First-principles data

Formula	Case	Functional	Remark	Result
Al-N bond breaking by H2PO4⁻(aq) in AlN modeled as an Al(OH)2(H2O)-NHAl(OH)2(H2O) cluster	3 additional explicit H₂O, etchant at 1 mol L⁻¹, path starting with binding of the new group at the metal center	r2SCAN-D4/SMD//B3LYP-D4	this method missed its lab check; the change with temperature is unreliable; the metal has fewer neighbors than in many solids, so may react far more easily than its film; the metal may hold too few waters; ωB97M-V's barriers on metals are below measured ones; forms with a further bridge, which can be much lower, were left out	common logarithm of the transition-state theory (TST) rate per bond per second in 1 molar etchant at 80 °C 6.6; common logarithm of the transition-state theory (TST) rate per bond per second in 1 molar etchant at 160 °C 7.8
gas-phase dissociation C6HF5 → C6HF4 (SMILES Fc1[c]cc(F)c(F)c1F) + F	parent molecule: pentafluorobenzene	ωB97M-V//ωB97X-D3(BJ)	not checked against measurements	BDE(0 K) 5.38 eV